{"compound": "sphalerite zinc selenide", "method": "r2SCAN+rVV10", "total magnetic moment per atom [μB per atom]": 0.00}
{"compound": "ordered Sn₀.₅Ge₀.₅Te", "space_group": "R3m, rhombohedral", "method": "r2SCAN+rVV10", "total magnetic moment per atom [μB per atom]": 0.00}
{"compound": "HoScMg", "space_group": "Pnma, orthorhombic", "method": "DFT (PBEsol)", "remark": "4f moments left out", "total magnetic moment per atom [μB per atom]": 0.00}
{"compound": "Cu4Ge2HI4Cl", "space_group": "P-3m1", "method": "HSE06+D3", "total magnetic moment per atom [μB per atom]": 0.00}